SiO2 on Si(001) under 1.5% biaxial tension, Si dangling bond (backed by two Si and one O) (charge +1; 1.0 Å into the Si from the interface; nearest its centre are Si at 0.0 Å, O at 1.6 Å and Si at 2.3 Å) in a stack; PBEsol on HSE06 geometries (remark: atoms' shifts narrowly missed their lab check; one small model of the interface); initial-state Si 2p binding energy shift due to the defect, for a single atom 3.5 Å from the defect centre 0.46 eV; initial-state Si 2p binding energy shift due to the defect, for a single atom 3.6 Å from the defect centre 0.52 eV; initial-state Si 2p binding energy shift due to the defect, for a single atom 3.8 Å from the defect centre 0.35 eV; initial-state Si 2p core-level shift (CLS) in binding energy due to the defect for a single atom at 3.9 Å from its centre (lower in value of 2 inequivalent sites there) 0.33 eV; mean initial-state Si 2p core-electron binding energy shift (ΔCEBE) induced by the defect on 2 atoms lying 3.9 Å from its centre, the higher in value of 2 classes at that radius 0.42 eV; defect-induced O 1s XPS binding energy shift in the initial-state approximation, averaged over the 2 atoms forming the lower-valued of 2 sets located 3.9 Å from the center of the defect 0.34 eV